At the DFT-PBEsol level, FePtNi6 (P4/mmm) (+1.2% shear strain between [110] and [001]) shows a mean distance to the nearest neighbour of 2.459 Å, a shortest distance from Ni to its first shell of neighbours of 2.441 Å and a longest distance from Ni to its first shell of neighbours of 2.573 Å.
According to DFT-r2SCAN, Ag₂CuIn (P3m1, no. 156) (strained +6.75% in shear between [112̄0] and [0001]) has a mean distance to the nearest neighbour of 2.695 Å, a shortest distance from In to its first shell of neighbours of 2.691 Å and a longest distance from In to its first shell of neighbours of 3.171 Å.
According to DFT-r2SCAN, C₂MoSi (P3m1, no. 156) (under uniaxial strain of +3% in the [0001] direction, other dimensions fixed) has a mean distance to the nearest neighbour of 1.953 Å, a shortest distance from Mo to its first shell of neighbours of 2.038 Å and a longest distance from Mo to its first shell of neighbours of 2.167 Å.
According to DFT-PBE, an ultrathin sheet of SSeV (biaxially strained in plane by -1%) has a mean distance to the nearest neighbour of 2.406 Å, a height between the outermost atoms of 3.111 Å, a shortest distance from V to its first shell of neighbours of 2.357 Å and a longest distance from V to its first shell of neighbours of 2.504 Å.
At the r2SCAN+D3(BJ) level, NbSe₂Te₂Y (P6̄m2, no. 187) (lattice fixed to that of InNbSe₂Te₂) shows a mean distance to the nearest neighbour of 2.797 Å and a mean distance from the Y site to its 6 nearest neighbours of 2.791 Å.
At the DFT-r2SCAN level, ordered Ta₀.₅Nb₀.₅C (C2/m, no. 12) (lattice fixed to that of TaWC₂) shows a mean distance to the nearest neighbour of 2.196 Å and a mean distance from the Nb site to its 6 nearest neighbours of 2.219 Å.
According to DFT-PBE, HgS₂Se₂Zn₃ (Pmm2, no. 25) (lattice fixed to that of Cd₃HgS₂Se₂) has a mean distance to the nearest neighbour of 2.575 Å and a mean distance from the Zn site to its 4 nearest neighbours of 2.587 Å.
According to DFT-PBEsol, CaMn2P2 (P-3m1) (on the lattice of SrMn2P2) has a mean distance to the nearest neighbour of 2.414 Å and a mean distance from the Ca site to its 6 nearest neighbours of 2.986 Å.
According to DFT-r2SCAN, S₄Se₄Sn₃Ti (Cm, no. 8) (under uniaxial strain of +3% in the [100] direction, other dimensions fixed) has a mean distance to the nearest neighbour of 2.558 Å, a shortest distance from Ti to its first shell of neighbours of 2.397 Å and a longest distance from Ti to its first shell of neighbours of 2.707 Å.
At the DFT-PBE level, ordered ZnS₀.₇₅Se₀.₂₅ (P3m1, no. 156) ((0001) biaxial strain, ε_∥ = +2%, ε_⊥ = 0) shows a mean distance to the nearest neighbour of 2.393 Å, a shortest distance from S to its first shell of neighbours of 2.372 Å and a longest distance from S to its first shell of neighbours of 2.416 Å.
At the DFT-PBEsol level, AlAs₄B₂Ga (P4̄2m, no. 111) (lattice fixed to that of AlGaB₂P₄) shows a mean distance to the nearest neighbour of 2.109 Å and a mean distance from the As site to its 4 nearest neighbours of 2.171 Å.
According to PBE+D3(BJ), MoSSe (P3m1) (+1% biaxial strain in the (0001) plane, other dimensions held) has a mean distance to the nearest neighbour of 2.461 Å, a shortest distance from Se to its first shell of neighbours of 2.520 Å and a longest distance from Se to its first shell of neighbours of 2.530 Å.